Ag₂HgSiSe₄ (Pmn2₁) was studied in DFT-r2SCAN, where its threshold energy for strong absorption (10 per micrometer) equals 2.045 eV, its reflectance R at λ = 589 nm equals 29.18 %, its real refractive index (589 nm) equals 3.252, its imaginary refractive index (589 nm) equals 0.536, its real refractive index (193 nm) equals 2.054 and its imaginary refractive index (193 nm) equals 1.623.